[DFT (r2SCAN)] ZB indium phosphide, vacancy-silicon pair (VIn–SiIn), charge -1, C1 symmetry, local vibrational mode: the 5th highest of 7, mostly of atoms other than the defect's Si, in a phonon gap: fraction of the mode's kinetic energy on a P atom 2.25 Å from the defect's Si atom = 0.54, fraction of the mode's kinetic energy on a P atom 2.32 Å from the defect's Si atom = 0.07, mode kinetic energy fraction on the defect Si = 0.07, fractional contribution to the mode kinetic energy from an In atom in the neighbourhood of the defect = 0.07, squared amplitude of the normalised mass-weighted eigenvector on a P atom 2.34 Å from the defect Si, larger of 2 such values = 0.05, fraction of the mode's kinetic energy on a P atom 2.34 Å from the defect's Si atom (smaller fraction of 2 such atoms) = 0.05
[transition-state theory on RPBE//r²SCAN+rVV10] (110) face of tungsten with 0.5 monolayer of atomic oxygen in a (2×1) superstructure on threefold-coordinated hollow sites, reaction H2 → H* + H* (dissociative adsorption), periodic surface cell, 1.13 nm² (remark: r2SCAN+rVV10 missed its lab check on barriers; a barrierless path may exist): log10 of the gas-surface reaction rate in s⁻¹ per free site at a reactant gas pressure of 1 Torr and 100 °C = 0.8, log10 of the gas-surface reaction rate in s⁻¹ per free site at a reactant gas pressure of 1 Torr and 200 °C = 1.7, log10 of the gas-surface reaction rate in s⁻¹ per free site at a reactant gas pressure of 1 Torr and 300 °C = 2.3, log10 of the gas-surface reaction rate in s⁻¹ per free site at a reactant gas pressure of 1 Torr and 400 °C = 2.7
[harmonic transition-state theory on RPBE//rev-vdW-DF2] the reaction Cu(dmap)2* → Cu(CH3N(CH3)CH2C(CH3)O)(dmap)* + H* on Al-terminated θ-CuAl2(001) precovered with 2.7 C2H5 per nm², 1.83 nm² cell, dmap: 1-dimethylamino-2-propoxide (remark: may be too fast, as any rise to the separated fragments isn't counted; further bonds break past the saddle): base-10 logarithm of the reaction probability per incident gas molecule at 300 °C, if not blocked by the layer = -4.6
[transition-state theory on RPBE//r²SCAN+rVV10] otherwise clean InAs(110), reaction SiH3* → SiH2* + H* (decomposition of an adsorbed fragment; the group's H moves to a surface In atom that is two bonds from its site, and its Si atom bonds to a surface As atom that is bonded to its site) at two bonded surface atoms (In-SiH3 and As-H), 1.57 nm² cell (remark: r2SCAN+rVV10 missed its lab check on barriers): log10 of the rate coefficient for crossing the barrier, in s⁻¹, at 400 °C = -0.2, log10 of the rate coefficient for crossing the barrier, in s⁻¹, at 550 °C = 2.0, log10 of the rate coefficient for crossing the barrier, in s⁻¹, at 700 °C = 3.5